HSE06 gives C at the O position paired with Y at the Hf position in HfO₂ (hafnium oxide) in Pca2₁ (in its lowest form at each charge) (remark: the supercell may bias an open shell's anisotropy; its two charges lie on unlike sites or axes; not checked against measurements) a thermodynamic transition level ε(+1/0) relative to the valence band maximum at a hydrostatic volumetric strain of -1.5% of 3.257 eV, a thermodynamic transition level ε(+1/0) relative to the valence band maximum at a hydrostatic volumetric strain of +1.5% of 3.296 eV, a thermodynamic transition level ε(+1/0) relative to the valence band maximum under +2% biaxial strain in the (001) plane of 3.057 eV and a Fermi level above EV at which the stable charge state changes between +1 and 0, at +1% strain under uniaxial stress along [100] of 3.162 eV.
HSE06 gives a substitutional B dopant paired with a substitutional S dopant in Si (silicon) (in its lowest form at each charge) a thermodynamic transition level ε(+1/0) relative to the valence band maximum at a hydrostatic volumetric strain of -1.5% of 0.824 eV, a thermodynamic transition level ε(+1/0) relative to the valence band maximum at a hydrostatic volumetric strain of +1.5% of 0.846 eV, a thermodynamic transition level +1/0 above the valence band edge for -2% biaxial strain on (001), in the most stable defect orientation of 0.708 eV, a thermodynamic transition level +1/0 above the valence band edge for +2% biaxial strain on (001), in the most stable defect orientation of 0.673 eV, an ε(+1/0) − E_VBM for the lowest-energy orientation under [110] uniaxial stress at -1% strain of 0.747 eV and an ε(+1/0) − E_VBM for the lowest-energy orientation under [110] uniaxial stress at +1% strain of 0.790 eV.
HSE06 predicts that La on Zr's site next to interstitial H in HfZrO4 in Pc (an ordered alloy, in its lowest form at each charge) (remark: not checked against measurements) has a thermodynamic transition level ε(0/-2) relative to the valence band maximum at a hydrostatic volumetric strain of -1.5% of 3.877 eV, a thermodynamic transition level ε(0/-2) relative to the valence band maximum at a hydrostatic volumetric strain of +1.5% of 3.858 eV, a thermodynamic transition level ε(0/-2) relative to the valence band maximum under -2% biaxial strain in the (001) plane of 3.761 eV, a thermodynamic transition level ε(0/-2) relative to the valence band maximum under +2% biaxial strain in the (001) plane of 3.950 eV, a Fermi level above EV at which the stable charge state changes between 0 and -2, at -1% strain under uniaxial stress along [100] of 3.833 eV and a Fermi level above EV at which the stable charge state changes between 0 and -2, at +1% strain under uniaxial stress along [100] of 3.891 eV.